GGA-PBEsol run on Mn3FeZn12 in Im-3m finished: DOS near E_F (about ±0.4 eV) = 0.496 states/eV per atom, spin polarisation of the electronic states near the Fermi level = -14.69 %
HSE run on tetragonal Mg4PbS3Se2 in I4mm, tetragonal (remark: doubtful: it includes the strain energy of another functional's geometry) finished: formation energy per atom = -1.24 eV atom⁻¹